Calculations on a 6-layer stack of BN in Ab Bc Ab Bc Ca Bc stacking (stacking listed bottom to top, anions in uppercase) with r2SCAN+rVV10 (remark: not checked against measurements) yield a layer-projected weight of the conduction band minimum (CBM) on layer 5 from the bottom of 47 % and a layer-projected weight of the conduction band minimum (CBM) on layer 6 from the bottom of 7 %.
With rev-vdW-DF2 with spin-orbit coupling, we obtain for 6-layer WS2 in the AbA CaC AbA BcB AbA BcB stacking sequence (stacking listed bottom to top, anions in uppercase) (remark: not checked against measurements) a layer-projected weight of the conduction band minimum (CBM) on layer 5 from the bottom of 8 % and a layer-projected weight of the conduction band minimum (CBM) on layer 6 from the bottom of 2 %.